Q: What does HSE06 give for the neutral V_O defect in Mn3O4 (#88) (28-site supercell, μ_O at the O-rich limit) (remark: doubtful: it includes the strain energy of another functional's geometry)?
A: The formation energy is 4.2 eV.

Task: estimate the PET-OMat-S (machine-learned potential) result for a neutral Fe vacancy (12-fold site) in Fe7GaN2 (Fm-3m) (40-atom cell, from the pure elements).
Answer: formation energy 1.0 eV

Q: What does r²SCAN+rVV10 give for a neutral Y-on-Zn antisite in Y4ZnN3 (P63/mmc) (48-atom cell, from the pure elements)?
A: The formation energy is 1.0 eV.

Task: estimate the HSE06 result for the neutral V_Br defect (4-fold site) in Na2SnBr4 (#65) (28-site supercell, all Δμ = 0 relative to the elemental phases).
Answer: formation energy 2.8 eV